GaAlSb2 [Cm] / vdW-DF-cx / electron effective mass m* 0.05 m_0
Zn<sub>2</sub>SO [#8], [001]–[100] shear strain: +3% / DFT (PBEsol) / electron effective mass m* 0.16 m_0
InGaAlP3 [Cm], -4.5% uniaxial strain along [010] / r2SCAN meta-GGA (remark: doubtful) / electron effective mass m* 0.36 m_0
HfZrTi<sub>2</sub>O<sub>8</sub> [#3] / DFT (PBE) / electron effective mass m* 0.77 m_0